Calculated properties

CrPt3 (I4/mmm), neutral Cr vacancy, 32-atom cell
functional: PBEsol+DMFT
max. long-lived d moment (PM state): 3.358 Bohr magnetons
largest instantaneous d-shell magnetic moment: 3.658 Bohr magnetons

(11-20) KCrSeTe surface (R3m, no. 160), t_film = 3.9 Å
functional: PBEsol+DMFT
max. long-lived d moment (PM state): 3.322 Bohr magnetons
largest instantaneous d-shell magnetic moment: 3.561 Bohr magnetons

TiS (P63/mmc)
functional: PBEsol+DMFT
max. long-lived d moment (PM state): 0.209 Bohr magnetons
largest instantaneous d-shell magnetic moment: 1.622 Bohr magnetons

Fe6SiGe2 (P-62m)
functional: PBEsol+DMFT
max. long-lived d moment (PM state): 1.687 Bohr magnetons
largest instantaneous d-shell magnetic moment: 2.238 Bohr magnetons
effective mass enhancement: 3.481

V2Pt2SSe7 (Pm, no. 6), I-on-Se substitution (site 2 of 7), 1 of 14 replaced
functional: PBEsol+DMFT
max. long-lived d moment (PM state): 1.568 Bohr magnetons
largest instantaneous d-shell magnetic moment: 2.216 Bohr magnetons

La3NiSn (P6_3/mmc, no. 194)
functional: PBEsol+DMFT
max. long-lived d moment (PM state): 0.077 Bohr magnetons
largest instantaneous d-shell magnetic moment: 1.031 Bohr magnetons
effective mass enhancement: 1.065

pyrochlore manganese pyroantimonate, S-on-O substitution (4-fold site), 1 of 28 replaced
functional: PBEsol+DMFT
remark: not the ground state
max. long-lived d moment (PM state): 4.896 Bohr magnetons
largest instantaneous d-shell magnetic moment: 4.906 Bohr magnetons

CdI2-type hafnium disulfide, Mn-on-Hf substitution, 1 of 9 replaced
functional: PBEsol+DMFT
max. long-lived d moment (PM state): 3.281 Bohr magnetons
largest instantaneous d-shell magnetic moment: 3.498 Bohr magnetons

CsMnF4 (P4/n, no. 85), Cd-on-Mn substitution, 1 of 4 replaced
functional: PBEsol+DMFT
max. long-lived d moment (PM state): 3.918 Bohr magnetons
largest instantaneous d-shell magnetic moment: 3.978 Bohr magnetons

HfWTi2O8 (P-4m2)
functional: PBEsol+DMFT
max. long-lived d moment (PM state): 0.025 Bohr magnetons
largest instantaneous d-shell magnetic moment: 1.184 Bohr magnetons

(001) NbNi4P2 surface (P4_2/mnm, no. 136), t_film = 5.3 Å
functional: PBEsol+DMFT
max. long-lived d moment (PM state): 0.177 Bohr magnetons
largest instantaneous d-shell magnetic moment: 1.750 Bohr magnetons
effective mass enhancement: 1.407

ScRh3Si7 (R-3c, no. 167)
functional: PBEsol+DMFT
max. long-lived d moment (PM state): 0.028 Bohr magnetons
largest instantaneous d-shell magnetic moment: 1.150 Bohr magnetons

Ba2MnS3 (Pnma)
functional: PBEsol+DMFT
remark: not the ground state
max. long-lived d moment (PM state): 4.733 Bohr magnetons
largest instantaneous d-shell magnetic moment: 4.761 Bohr magnetons

La2Ni4AuSb3 (P-4m2, no. 115)
functional: PBEsol+DMFT
max. long-lived d moment (PM state): 0.064 Bohr magnetons
largest instantaneous d-shell magnetic moment: 0.967 Bohr magnetons

Cs5Nb2S4Br9 (Immm), neutral Nb vacancy, 40-atom cell
functional: PBEsol+DMFT
max. long-lived d moment (PM state): 0.372 Bohr magnetons
largest instantaneous d-shell magnetic moment: 1.646 Bohr magnetons

CaLaCo4P4 (P4/mmm, no. 123), neutral vacant Ca site, 40-atom supercell
functional: PBEsol+DMFT
max. long-lived d moment (PM state): 0.337 Bohr magnetons
largest instantaneous d-shell magnetic moment: 1.404 Bohr magnetons

IrRhCo2 (I-4m2)
functional: PBEsol+DMFT
max. long-lived d moment (PM state): 0.654 Bohr magnetons
largest instantaneous d-shell magnetic moment: 1.625 Bohr magnetons
effective mass enhancement: 1.783

Sc2TiNi3 (P6_3/mmc, no. 194)
functional: PBEsol+DMFT
max. long-lived d moment (PM state): 0.184 Bohr magnetons
largest instantaneous d-shell magnetic moment: 1.660 Bohr magnetons
effective mass enhancement: 1.175

L10 manganese aluminum, As-on-Al substitution, 1 of 16 replaced
functional: PBEsol+DMFT
max. long-lived d moment (PM state): 2.548 Bohr magnetons
largest instantaneous d-shell magnetic moment: 2.959 Bohr magnetons

Co2NiPtCu6 (Pm, no. 6)
functional: PBEsol+DMFT
max. long-lived d moment (PM state): 1.148 Bohr magnetons
largest instantaneous d-shell magnetic moment: 1.716 Bohr magnetons
effective mass enhancement: 2.899

Hf2CrN3 (I4/mmm), (001) surface, 6.6 Å film
functional: PBEsol+DMFT
max. long-lived d moment (PM state): 3.000 Bohr magnetons
largest instantaneous d-shell magnetic moment: 3.320 Bohr magnetons

Zr4RuAlC2 (P-6m2), (11-20) surface, 4.9 Å film
functional: PBEsol+DMFT
max. long-lived d moment (PM state): 0.269 Bohr magnetons
largest instantaneous d-shell magnetic moment: 1.526 Bohr magnetons
effective mass enhancement: 1.114

CrIr2Rh (I4/mmm, no. 139)
functional: PBEsol+DMFT
max. long-lived d moment (PM state): 0.944 Bohr magnetons
largest instantaneous d-shell magnetic moment: 2.235 Bohr magnetons
effective mass enhancement: 1.546

Co7Ga (Fm-3m, no. 225), neutral vacant Co site (next to 12 Co), 32-atom supercell
functional: PBEsol+DMFT
max. long-lived d moment (PM state): 0.714 Bohr magnetons
largest instantaneous d-shell magnetic moment: 1.594 Bohr magnetons

TiCo2Al2 (I4/mmm), neutral H interstitial, 25-atom cell
functional: PBEsol+DMFT
max. long-lived d moment (PM state): 0.663 Bohr magnetons
largest instantaneous d-shell magnetic moment: 1.662 Bohr magnetons

VMoNi12Ga2 (I4/mmm, no. 139)
functional: PBEsol+DMFT
max. long-lived d moment (PM state): 0.335 Bohr magnetons
largest instantaneous d-shell magnetic moment: 1.899 Bohr magnetons
effective mass enhancement: 1.385

MgLa2NbO6 (R-3, no. 148)
functional: PBEsol+DMFT
max. long-lived d moment (PM state): 0.774 Bohr magnetons
largest instantaneous d-shell magnetic moment: 1.468 Bohr magnetons

(10-10) BaMnP2Se8 surface (P-3, no. 147), t_film = 15.8 Å
functional: PBEsol+DMFT
max. long-lived d moment (PM state): 3.558 Bohr magnetons
largest instantaneous d-shell magnetic moment: 3.755 Bohr magnetons

RuIrO4 (I4_1md, no. 109)
functional: PBEsol+DMFT
max. long-lived d moment (PM state): 0.351 Bohr magnetons
largest instantaneous d-shell magnetic moment: 1.497 Bohr magnetons
effective mass enhancement: 1.260

1T-VTe2 (P-3m1), Ta substituting for V, 1 in 9
functional: PBEsol+DMFT
max. long-lived d moment (PM state): 1.295 Bohr magnetons
largest instantaneous d-shell magnetic moment: 2.236 Bohr magnetons

manganese tungstate (Cmcm, no. 63), neutral vacant W site, 36-atom supercell
functional: PBEsol+DMFT
remark: not the ground state
max. long-lived d moment (PM state): 4.831 Bohr magnetons
largest instantaneous d-shell magnetic moment: 4.848 Bohr magnetons

La6IrCo (P-1, no. 2)
functional: PBEsol+DMFT
max. long-lived d moment (PM state): 0.062 Bohr magnetons
largest instantaneous d-shell magnetic moment: 1.396 Bohr magnetons
effective mass enhancement: 1.023